{"compound": "Ir(111)-(2×2) with 0.25 ML of O in fcc sites", "system": "surface Ir atom (bonded to 9 Ir, and to C of the adsorbate; 1.0 Å below the adsorbate-free surface's top heavy atom) beside reacted W(CO)6 (split into C4O4W (on Ir and O) and 2 × CO (on Ir)), adsorbed at an areal density of 0.98/nm²", "method": "r2SCAN ΔSCF on r2SCAN+rVV10 geometries", "remark": "its lab check passed, but had no case like this; other products may be lower", "Ir 4f7/2 core-electron binding energy (CEBE) from E_F on a scale anchored to one measured line [eV]": 60.53, "Ir 4f7/2 relative binding energy (substrate line set to zero) [eV]": -0.28, "initial-state Ir 4f7/2 chemical shift referenced to the substrate signal [eV]": -0.51, "final-state contribution to the Ir 4f7/2 core-level shift relative to the substrate peak [eV]": 0.23}